Simulation summary

Crystal	Case	Functional	Remark	Reaction energy of the ligand's uptake [eV]
InF3(01-12)	reaction InCl* + F* + SiCl4(g) → InCl2* + SiFCl3(g) at a top In atom (originally bonded to 6 F), 1.17 nm² cell	ωB97M-V//r2SCAN+rVV10	not checked against measurements; a state may be metastable	-0.52